First-principles data

| formula | case | experiment | method | remark | result |
|---|---|---|---|---|---|
| rock-salt ScS | P = 2 GPa | - | MACE-MPA-0 (machine-learned potential) | without LO-TO splitting | highest-frequency Γ mode without LO–TO splitting 298 cm⁻¹ |
| rock-salt TaC | - | shear modulus 221 GPa, Young's modulus 550 GPa, C11 550 GPa (B1, single crystal, neutron data), C12 150 GPa (B1, single crystal, neutron data) | PBEsol | - | electronic DOS in a window of about ±0.2 eV centered on the Fermi energy 0.312 states/eV per atom; average Fermi velocity 9.621 10⁵ m/s; shear modulus (VRH average) 232.8 GPa; Young's modulus E in the Hill approximation 570.8 GPa; elastic modulus C11 782.0 GPa; elastic modulus C12 130.1 GPa |